Benchmark for stannite Cu2HgSiTe4

Lattice constant c
- calculated, PBEsol: 11.77 Å
- calculated, HSE06: 11.92 Å
- calculated, PBE: 11.94 Å
- calculated, r²SCAN: 11.84 Å
- measured: 11.831 Å (stannite, 300 K)